| crystal | case | method | result |
|---|---|---|---|
| vacancy-containing HfO2, antipolar o-phase (Pbca), 3.12% of O lattice sites unoccupied without compensation | constrained to polar-phase (001) (ε_biaxial = -2%), own most stable orientation, Hf32O62 per cell | r2SCAN+rVV10 | mean Bader charge on Hf atoms 2.65 e; mean Bader charge on O atoms -1.37 e |
| vacancy-containing Hf0.5Zr0.5O2, antipolar o-phase (Pbca), 3.12% of O lattice sites unoccupied without compensation | in-plane lattice fixed to the polar phase's (001) plane at -2% biaxial strain, most stable orientation of this phase, one Hf16Zr16O62 special quasirandom structure | r2SCAN+rVV10 | mean Bader charge on Hf atoms 2.72 e; mean Bader charge on Zr atoms 2.54 e; mean Bader charge on O atoms -1.36 e |